| compound | space group | theory | modulus of elasticity in shear [GPa] | tensile modulus [GPa] | Poisson's ratio | ρ [g/cm³] | modulus of hydrostatic compression [GPa] | Ranganathan–Ostoja-Starzewski anisotropy index |
|---|---|---|---|---|---|---|---|---|
| Hf2CoIn | C2/m | r2SCAN | 49.4 | 129 | 0.31 | 11.4 | 113 | 0.75 |